Calculated properties

With HSE06 on r2SCAN geometries, we obtain for an In atom (neighbours O at 2.10, 2.11, 2.16, 2.16 and 2.20 Å; nearest metal In at 3.02 Å; 2.45 Å from the defect) at an O vacancy (charge +1; the missing O was bonded to 3 In and 1 Zn; nearest metals Zn at 2.0 Å, In at 2.1 Å, In at 2.5 Å, In at 3.0 Å and Zn at 3.6 Å) in non-crystalline In–Ga–Zn oxide with [In]:[Ga]:[Zn] = 4:2:3 (remark: a learned potential made the glass; it may ionize in a larger cell; this form is never the stable one in HSE06) a s-projected atomic spin population (PAW sphere) of 0.008 electrons, a spin-up minus spin-down p occupancy of the atom's PAW sphere of 0.004 electrons and a spin-up minus spin-down d occupation in the atom's PAW sphere of 0.002 electrons.
Calculations on an O atom (neighbours Zn at 1.91 Å (which has 4 O), Zn at 2.01 Å (3 O), Zn at 2.05 Å (4 O), Zn at 2.19 Å (4 O); 3.65 Å from the defect) at an O vacancy holding one H (charge 0; as H on metal; the missing O was bonded to 2 Ga and 2 Zn; nearest metals Ga at 1.8 Å, Zn at 2.6 Å, Zn at 2.8 Å, Zn at 3.3 Å and Ga at 3.4 Å) in amorphous Ga-Zn-O with Ga:Zn = 1:2 with LAK on r2SCAN geometries (remark: a learned potential made the glass; this form is never the stable one in HSE06) yield a s-projected atomic spin population (PAW sphere) of 0.005 electrons and a spin-up minus spin-down p occupancy of the atom's PAW sphere of 0.071 electrons.
With DFT (r2SCAN), we obtain for an In atom (neighbours O at 2.08, 2.11, 2.14, 2.15 and 2.17 Å; nearest metal Zn at 2.84 Å; 5.93 Å from the defect) at an O vacancy holding one H (charge 0; as H on metal; the missing O was bonded to 2 In and 1 Ga; nearest metals Ga at 1.7 Å, In at 2.3 Å, In at 3.3 Å, Ga at 3.5 Å and Zn at 3.7 Å) in amorphous InGaZnO4 quenched at 270 K/ps (remark: a learned potential made the glass; this form is never the stable one in HSE06) a s-projected atomic spin population (PAW sphere) of 0.002 electrons, a spin-up minus spin-down p occupancy of the atom's PAW sphere of -0.001 electrons and a spin-up minus spin-down d occupation in the atom's PAW sphere of 0.000 electrons.
Calculations on a Ga atom (neighbours O at 1.81, 1.83 and 1.84 Å; nearest metal Ga at 2.77 Å; 1.84 Å from the defect) with the most spin in its sphere at an O vacancy (charge +1; the missing O was bonded to 1 In and 2 Ga; nearest metals Ga at 1.8 Å, Ga at 1.8 Å, In at 2.5 Å, Ga at 3.0 Å and Zn at 3.2 Å) in amorphous In-Ga-Zn oxide (In:Ga:Zn = 1:3:2) with LAK on r2SCAN geometries (remark: a learned potential made the glass; this form is never the stable one in HSE06) yield a s-projected atomic spin population (PAW sphere) of 0.052 electrons, a spin-up minus spin-down p occupancy of the atom's PAW sphere of 0.091 electrons and a spin-up minus spin-down d occupation in the atom's PAW sphere of 0.016 electrons.
Calculations on an In atom (neighbours O at 2.07, 2.09, 2.18, 2.21 and 2.28 Å; nearest metal Zn at 3.08 Å; 5.03 Å from the defect) at an O vacancy (charge +1; the missing O was bonded to 3 In and 2 Zn; nearest metals Zn at 1.8 Å, In at 2.2 Å, In at 2.4 Å, Zn at 2.5 Å and In at 2.7 Å) in amorphous In-Zn-O with In:Zn = 1:2 with HSE06 on r2SCAN geometries (remark: a learned potential made the glass; it may ionize in a larger cell; this form is never the stable one in HSE06) yield a s-projected atomic spin population (PAW sphere) of 0.001 electrons, a spin-up minus spin-down p occupancy of the atom's PAW sphere of 0.000 electrons and a spin-up minus spin-down d occupation in the atom's PAW sphere of 0.000 electrons.
With LAK on r2SCAN geometries, we obtain for an H atom (neighbours Ga at 1.65 Å (which has 4 O), In at 2.04 Å (5 O); nearest O at 2.53 and 2.54 Å) at an O vacancy holding one H (charge 0; as H on metal; the missing O was bonded to 1 In and 3 Ga; nearest metals Ga at 1.9 Å, Ga at 2.1 Å, In at 2.3 Å, Ga at 2.3 Å and In at 3.5 Å) in amorphous In-Ga-O with In:Ga = 1:5 (remark: a learned potential made the glass; it may ionize in a larger cell; this form is never the stable one in HSE06) a s-projected atomic spin population (PAW sphere) of 0.013 electrons.
With HSE06 on r2SCAN geometries, we obtain for a Zn atom (neighbours O at 1.92, 1.94 and 2.03 Å; nearest metal Zn at 2.84 Å; 1.9 Å from the defect) at an O vacancy (charge +1; the missing O was bonded to 4 Zn; nearest metals Zn at 1.9 Å, Zn at 2.1 Å, Zn at 2.3 Å, Zn at 3.1 Å and In at 3.5 Å) in non-crystalline In–Ga–Zn oxide with [In]:[Ga]:[Zn] = 1:1:4 (remark: a learned potential made the glass; this form is never the stable one in HSE06) a s-projected atomic spin population (PAW sphere) of 0.040 electrons, a spin-up minus spin-down p occupancy of the atom's PAW sphere of 0.038 electrons and a spin-up minus spin-down d occupation in the atom's PAW sphere of 0.009 electrons.
Calculations on a Zn atom (neighbours O at 1.88, 1.92, 2.00 and 2.12 Å; nearest metal Ga at 2.81 Å; 7.08 Å from the defect) at an O vacancy holding one H (charge 0; as H on metal; the missing O was bonded to 2 Ga and 1 Zn; nearest metals Zn at 1.8 Å, Ga at 1.8 Å, Ga at 2.4 Å, Ga at 3.0 Å and Ga at 3.3 Å) in amorphous Ga-Zn-O with Ga:Zn = 2:1 with DFT (r2SCAN) (remark: a learned potential made the glass; this form is never the stable one in HSE06) yield a s-projected atomic spin population (PAW sphere) of 0.004 electrons, a spin-up minus spin-down p occupancy of the atom's PAW sphere of 0.003 electrons and a spin-up minus spin-down d occupation in the atom's PAW sphere of 0.001 electrons.
Calculations on a Ga atom (neighbours O at 1.83, 1.84, 1.87 and 1.90 Å; H at 1.92 Å; nearest metal Ga at 3.06 Å; 1.92 Å from the defect) at interstitial H (charge 0; as H on metal; nearest metals Ga at 1.9 Å, Ga at 2.5 Å, In at 2.7 Å, Ga at 2.7 Å and In at 2.7 Å) in amorphous In-Ga-O with In:Ga = 1:1 with LAK on r2SCAN geometries (remark: a learned potential made the glass; this form is never the stable one in HSE06) yield a s-projected atomic spin population (PAW sphere) of -0.010 electrons, a spin-up minus spin-down p occupancy of the atom's PAW sphere of -0.007 electrons and a spin-up minus spin-down d occupation in the atom's PAW sphere of 0.018 electrons.
With DFT (r2SCAN), we obtain for an O atom (neighbours Zn at 1.86 Å (which has 3 O), Ga at 1.94 Å (6 O), In at 2.14 Å (5 O); 3.13 Å from the defect) at an O vacancy (charge +1; the missing O was bonded to 1 In, 1 Ga and 1 Zn; nearest metals Ga at 1.7 Å, Zn at 2.0 Å, In at 2.1 Å, In at 3.3 Å and Zn at 3.4 Å) in non-crystalline In–Ga–Zn oxide with [In]:[Ga]:[Zn] = 2:1:2 (remark: a learned potential made the glass; the structure isn't a minimum in HSE06; this form is never the stable one in HSE06) a s-projected atomic spin population (PAW sphere) of 0.003 electrons and a spin-up minus spin-down p occupancy of the atom's PAW sphere of 0.062 electrons.
With LAK on r2SCAN geometries, we obtain for an In atom (neighbours O at 2.07, 2.10, 2.15 and 2.25 Å; nearest metal Zn at 2.95 Å; 1.9 Å from the defect) with the most spin in its sphere at an O vacancy (charge +1; the missing O was bonded to 2 In, 1 Ga and 1 Zn; nearest metals In at 1.9 Å, Zn at 2.2 Å, Ga at 2.3 Å, In at 2.8 Å and Zn at 3.7 Å) in non-crystalline In–Ga–Zn oxide with [In]:[Ga]:[Zn] = 2:1:3 (remark: a learned potential made the glass; this form is never the stable one in HSE06) a s-projected atomic spin population (PAW sphere) of 0.091 electrons, a spin-up minus spin-down p occupancy of the atom's PAW sphere of 0.088 electrons and a spin-up minus spin-down d occupation in the atom's PAW sphere of 0.003 electrons.
Calculations on a Ga atom (neighbours O at 1.79, 1.83 and 1.85 Å; H at 1.70 Å; nearest metal Ga at 3.00 Å; 1.7 Å from the defect) at an O vacancy holding one H (charge 0; as H on metal; the missing O was bonded to 2 Ga and 1 Zn; nearest metals Ga at 1.6 Å, Ga at 1.9 Å, Zn at 2.5 Å, Zn at 3.0 Å and Zn at 3.3 Å) in amorphous Ga-Zn-O with Ga:Zn = 1:1 with HSE06 on r2SCAN geometries (remark: a learned potential made the glass; this form is never the stable one in HSE06) yield a s-projected atomic spin population (PAW sphere) of 0.011 electrons, a spin-up minus spin-down p occupancy of the atom's PAW sphere of 0.027 electrons and a spin-up minus spin-down d occupation in the atom's PAW sphere of 0.007 electrons.